First-principles data

Formula & Space group & System & Theory & Remark & Result & measured \\
\hline
Na3TbCd2Pb2 & Fmm2 & - & a learned potential, at 300 K with vibrations, on a structure that the potential relaxed and DFT didn't & - & volume at room temperature from a machine-learned potential including vibrational effects 26.25 A^3/atom & - \\
Bi2CdS4 & Fd-3m & - & PBE & - & net spin moment 0.0 μB/atom & - \\
YZn4Al4P8 & P-3m1 & - & r2SCAN, Reuss's bound at 300 K & - & r2SCAN-calculated K_Reuss at room temperature 81.1 GPa & - \\
Pt2MnAl & Fm-3m & - & r2SCAN & - & signed spin polarisation of the current (majority +, minority −) 0.0 %; minimum directional plasma frequency 5.23 eV; ωp (maximum over directions) 5.23 eV; ρ × λ 13.0 10⁻¹⁶ Ω m²; resistivity–mean free path product along the most favorable axis 13.0 10⁻¹⁶ Ω m²; worst-axis ρλ product 13.0 10⁻¹⁶ Ω m² & - \\
LuCuS2 & Pnma & - & HSE06 & - & theoretical bandgap energy 2.7 eV & - \\
MgTi2NH & P3m1 & - & r2SCAN & - & volume 12 A^3/atom & - \\
beta-V2O5 & P21/m & - & r2SCAN+rVV10, averaged at 300 K & - & average hole effective mass 3.58 m_e & - \\
LiCoAs & P4/nmm & - & r2SCAN+rVV10 & - & net spin moment 0.0 μB/atom & - \\
Sc4O4(OH)3F & Cm & start: HSE06 & GW (G0W0 from HSE06) & - & theoretical bandgap energy 7.8 eV & - \\
TaHgTlTe & P4/nmm & - & a learned potential, which relaxed it where DFT didn't & - & MLIP-relaxed volume 24.18 A^3/atom; MLFF formation energy at the MLFF-optimized geometry -0.092 eV atom⁻¹; ML-predicted energy above hull at the ML-relaxed geometry 116 meV per atom & - \\
AuRhO2 & P63/mmc & temperature: 300 & Boltzmann equation in r2SCAN & - & average κL (r2SCAN, 300 K) 74.0 W/(m K) & - \\
LaAu2 & P6/mmm & - & r2SCAN & - & net spin moment 0.0 μB/atom & - \\
IrPS & Pca21 & - & r2SCAN & - & net spin moment 0.0 μB/atom & - \\
Ca2ZnTe & Fm-3m & - & r2SCAN+rVV10 & - & minimum ħω_p over polarizations 5.65 eV; total solar absorptance of a smooth, flat surface 37 %; localised surface plasmon Q factor (−ε1/ε2) for 633 nm light 0.78; optical reflectance for 633 nm light 57 %; visible light transmission (VLT) at 10 nm film thickness 61 %; reflectance contrast between polarisations at 633 nm 0 points & - \\
ordered Mg0.5Zn0.5Te0.25Se0.75 & Amm2 & - & r2SCAN+rVV10 & - & volume 26 A^3/atom & - \\
Li2PdZnGa2 & P-3m1 & - & PBEsol, at 300 K with vibrations & - & atomic volume at room temperature with phonon contributions (PBEsol) 14.11 A^3/atom & - \\
SrSnGe & Cmcm & - & r2SCAN & - & total solar absorptance of a smooth, flat surface 44 %; localised surface plasmon Q factor (−ε1/ε2) for 532 nm light 0.00; optical reflectance for 532 nm light 49 %; visible light transmission (VLT) at 10 nm film thickness 50 %; reflectance contrast between polarisations at 532 nm 37 points & - \\
Ba2Mn2CuAs3 & P63/mmc & - & HSE06 & - & theoretical minimum direct energy gap 1.22 eV & - \\
orthorhombic SiSe2 & Ibam & - & HSE06 & - & theoretical bandgap energy 2.7 eV & SiSe2 (phase not stated): band gap 2.4 eV \\
RbPd2Se3 & P-3m1 & - & HSE06 & - & theoretical bandgap energy 1.3 eV & - \\
Na2ThP2 & P-3m1 & - & r2SCAN+rVV10 & - & density ρ 4.64 g/cm³; E_hull (compound itself excluded from the hull) -17 meV per atom; cohesive energy of the solid 4.17 eV atom⁻¹ & - \\
TiGeO4 & I41md & - & r2SCAN & without LO-TO splitting & highest Γ-point phonon frequency 834 cm^-1 & - \\
GdThRu6B4 & Pmmm & - & r2SCAN & - & ΔHf -0.5 eV atom⁻¹ & - \\
LiReO4 & F-43m & - & r2SCAN & - & density ρ 2.84 g/cm³; E_hull (compound itself excluded from the hull) 21 meV per atom; cohesive energy of the solid 5.39 eV atom⁻¹ & LiReO4 (phase not stated): density 4.61 g/cm³ \\